Simulation summary

compound	space group	system	theory	remark	result
Mg₃SeTe₂	P3m1, #156	-	GGA-PBEsol	-	harmonic mean of the directional hole effective masses 0.516 m₀
Cl₆CsRbS	P4/nmm, #129	-	DFT-LDA	doubtful	harmonic mean of the directional hole effective masses 2.452 m₀
HAlO2	Pa-3	-	DFT-LDA	-	harmonic mean of the directional hole effective masses 1.083 m₀
C₆Si₅Sn	Cm, #8	+2.4% biaxial strain parallel to (001)	GGA-PBE	-	harmonic mean of the directional hole effective masses 0.578 m₀
GeHf₂O₆	C222, #21	(100)-plane biaxial strain: +2%, cell clamped out of plane	GGA-PBE	doubtful	harmonic mean of the directional hole effective masses 2.857 m₀
AgSTeY	Pmm2, #25	-	GLLB-SC	-	harmonic mean of the directional hole effective masses 0.627 m₀
Al₂Ga₃InN₆	P3m1, #156	-1% biaxial strain parallel to (112̄0)	GGA-PBEsol	-	harmonic mean of the directional hole effective masses 0.715 m₀; energy relative to the unstrained structure 2.748 meV atom⁻¹; average in-plane stress (tensile positive) -3.631 GPa
CdMgTe₂	P3m1, #156	-1.5% biaxial strain parallel to (0001)	r²SCAN	-	harmonic mean of the directional hole effective masses 0.346 m₀